Crystal & Space group & Case & Theory & Result \\
\hline
Hf5Co4Pd & P4/mmm & (110) surface, 8.8 Å film & GGA-PBEsol & surface energy σ 1.78 J m⁻² \\
ordered Sn0.5Si0.125Ge0.375 & P3m1 & - & r²SCAN & average DOS within approximately ±0.4 eV of the Fermi level 0.038 states/eV per atom; energy relative to the composition-weighted average of SnGe and SnSi in their P63/mmc forms 3.085 meV atom⁻¹ \\
CaNb2Ru3 & P4/mmm & Au atom occupying a Ru lattice site (14-fold site), 1/12 substitution & r²SCAN & unit-cell edge length a 3.213 Å; lattice constant c 10.17 Å; doped-site bond distance d_avg, averaged over the 14 nearest neighbours 2.958 Å; change in average atomic volume 1.560 % \\
Zr2BTe & P6_3/mmc & - & GGA-PBEsol & elastic constant C33 243.7 GPa; elastic constant C44 117.8 GPa; ν_VRH 0.230; aggregate compressional wave velocity VP 5.803 km s⁻¹; polycrystalline transverse sound velocity 3.436 km s⁻¹; elastic Debye temperature θD 426.8 K \\